Computed values

amorphous SiO2 surface bearing 4.1 OH groups per nm², reaction Ru(tmm)(CO)3 → Ru(tmm)(CO)2* + CO (Ru(tmm)(CO)3 = tricarbonyl(trimethylenemethane)ruthenium) at a full inhibitor layer of (dimethylamino)dimethyl(3,3,3-trifluoropropyl)silane (bound by SiMe2(C2H4CF3)(NMe2) + H* → SiC5H10F3* + C2H7N; 2.1 per nm²), less one molecule per cell,, 1.45 nm² cell, gas at 10 Pa | transition-state theory on ωB97M-V//r2SCAN+rVV10 (remark: not checked against measurements; one patch of a glass that a learned potential made; the slab has a lower form; with estimated vibrations) | log10(r_net / s⁻¹) per site at 150 °C, competing reactions neglected: -13.0 | log10(r_net / s⁻¹) per site at 250 °C, competing reactions neglected: -10.9 | log10(r_net / s⁻¹) per site at 350 °C, competing reactions neglected: -9.4
bare (100) face of TiN, reaction [C9H15N2]* + Ru(tmm)(CO)3 → [C9H15N2]Ru(tmm)(CO)2* + CO (Ru(tmm)(CO)3 = tricarbonyl(trimethylenemethane)ruthenium) at a full inhibitor layer of 1,3-diisopropylimidazol-2-ylidene (bound by IiPr → C9H15N2* + ½ H2; 1.7 per nm²), 1.78 nm² cell, gas at 10 Pa | transition-state theory on optB88-vdW//r2SCAN+rVV10 (remark: not checked against measurements; from a constrained structure, not a true saddle; its electronic state is in doubt; the final products' energy is unknown; with estimated vibrations) | log10(r_net / s⁻¹) per site at 150 °C, competing reactions neglected: -45.7 | log10(r_net / s⁻¹) per site at 250 °C, competing reactions neglected: -37.4 | log10(r_net / s⁻¹) per site at 350 °C, competing reactions neglected: -31.8
m-HfO2(-111) with surface hydroxyls present as bridging OH (2.3 nm⁻²) and terminal OH (2.3 nm⁻²), reaction O-H* + HfCl4 → O-HfCl3* + HCl at a full inhibitor layer of (dimethylamino)trimethylsilane (bound by SiMe3(NMe2) + H* → SiC3H9* + C2H7N; 3.1 per nm²), 1.31 nm² cell, gas at 10 Pa | transition-state theory on HSE06-D3(BJ)//r2SCAN+rVV10 (remark: not checked against measurements; a higher saddle may lie on the way; an unconfirmed saddle; other bonds change too; with estimated vibrations) | log10(r_net / s⁻¹) per site at 150 °C, competing reactions neglected: -30.0 | log10(r_net / s⁻¹) per site at 250 °C, competing reactions neglected: -24.5 | log10(r_net / s⁻¹) per site at 350 °C, competing reactions neglected: -20.8
clean W(110) surface, reaction [C6H5N]H* + SiH2(NEt2)2 → [C6H5N]SiH2(NEt2)* + HNEt2 (SiH2(NEt2)2 = bis(diethylamino)silane) at a full inhibitor layer of aniline (bound by aniline → C6H6N* + ½ H2; 2.7 per nm²), 1.48 nm² cell, gas at 10 Pa | transition-state theory on r2SCAN+rVV10 (remark: not checked against measurements; an unconfirmed saddle; the separated products may be too high; with estimated vibrations) | log10(r_net / s⁻¹) per site at 150 °C, competing reactions neglected: -11.6 | log10(r_net / s⁻¹) per site at 250 °C, competing reactions neglected: -9.9 | log10(r_net / s⁻¹) per site at 350 °C, competing reactions neglected: -8.7
bare Ru(0001), reaction imidazole → C3H3N2* + H* (by C-H scission), 1.01 nm² cell, gas at 10 Pa | transition-state theory on r2SCAN+rVV10 (remark: this method missed its lab check on sticking probabilities; a lower path may exist; assumes that the H is carried off) | log10(r_net / s⁻¹) per site at 150 °C, competing reactions neglected: 4.5 | log10(r_net / s⁻¹) per site at 250 °C, competing reactions neglected: 4.4 | log10(r_net / s⁻¹) per site at 350 °C, competing reactions neglected: 4.4 | log10(r_net / s⁻¹) per site at 450 °C, competing reactions neglected: 4.4
OH-terminated a-MoO3 (4.1 OH/nm²) as a model for molybdenum native oxide, reaction O-H* + Hf(NMe2)4 → O-Hf(NMe2)3* + HNMe2 (Hf(NMe2)4 = tetrakis(dimethylamido)hafnium) at a full inhibitor layer of 3-hexyne (bound by hexyne + H* → C6H11*; 2.7 per nm²), less one molecule per cell,, 1.46 nm² cell, gas at 10 Pa | transition-state theory on r2SCAN+rVV10 (remark: not checked against measurements; a surface atom is drawn up, over an unknown barrier; from a constrained structure, not a true saddle; one patch of a glass that a learned potential made; with estimated vibrations) | log10(r_net / s⁻¹) per site at 150 °C, competing reactions neglected: 4.1 | log10(r_net / s⁻¹) per site at 250 °C, competing reactions neglected: 4.1 | log10(r_net / s⁻¹) per site at 350 °C, competing reactions neglected: 4.0
clean Cu(111) surface, reaction C7H5O2* → C7H5O* + O* at a full inhibitor layer of benzoic acid (bound by PhCOOH → C7H5O2* + ½ H2; 5.4 per nm²), 1.48 nm² cell | transition-state theory on rev-vdW-DF2//r2SCAN+rVV10 (remark: r2SCAN+rVV10 missed its lab check on layers' densities and losses; faster ways of decomposing weren't searched; other bonds change too; the product can fall back, so it assumes a further step that takes 1 s; the products may lie far above their lowest places; with estimated vibrations) | log10(r_net / s⁻¹) per site at 150 °C, competing reactions neglected: -24.1 | log10(r_net / s⁻¹) per site at 250 °C, competing reactions neglected: -19.5 | log10(r_net / s⁻¹) per site at 350 °C, competing reactions neglected: -16.4 | log10(r_net / s⁻¹) per site at 450 °C, competing reactions neglected: -14.2